First-principles data

The reaction O-BH2* + NH3 → O-BH(NH2)* + H2 (co-reactant's ligand exchange; following O-H* + BH3 → O-BH2* + H2; the grafted B is bonded to one O of the surface) on hydroxylated α-cristobalite SiO₂(101) (single silanols, 4.9 OH/nm²) (calculated in a cell of 1.63 square nanometers) was studied in HSE06-D3(BJ)//r2SCAN+rVV10 (remark: r2SCAN+rVV10 missed its lab check on barriers), where its E_a (from the adsorbed state) equals 1.17 eV, its TS energy relative to isolated reactants equals -0.22 eV and its E(TS) − E(adsorbed products) equals 1.13 eV.
Within HSE06-D3(BJ)//r2SCAN+rVV10, the etch step (*Ge)(*GeF)2GeF + MeOH(g) → (*Ge)(*GeF)2Ge(OCH3) + HF(g) (MeOH replacing F) on Ge(110) whose top-layer Ge atoms each carry one F (simulation cell with a 1.36 nm² cross-section parallel to the surface) (remark: r2SCAN+rVV10 missed its lab check on barriers) is found to have an intrinsic activation energy (relative to the adsorbed reactant) of 0.65 eV, a transition state energy with respect to the separated reactants of 0.00 eV, a reverse activation energy from an intermediate of 0.39 eV and an overall energy barrier, desorption included (largest energy rise from any state to any later state) of 0.65 eV.
Within r2SCAN+rVV10, the etch step (*N)3SiF + HF(g) + H2O(g) → (*N)2SiF2 + *NH + H2O(g) (HF breaking the Si-N back bond, with H2O as the proton's relay) on Si₃N₄ (amorphous, surface NH₂: 4.3 nm⁻², surface NH: 4.3 nm⁻²) (cleavage of the 1.74 Å bond of the Si initially coordinated by F at 1.61 Å and N at 1.74, 1.74 and 1.75 Å, cell area 1.16 nm²) (remark: this method missed its lab check on barriers; a higher saddle may lie on the way; a lower path may exist; its edge-sharing tetrahedra may be unusually reactive; one patch of a glass that a learned potential made; one site of one small amorphous model; the surface is metastable, as it has a lower form) is found to have an energy barrier from the adsorbed reactants to the transition state of 2.23 eV.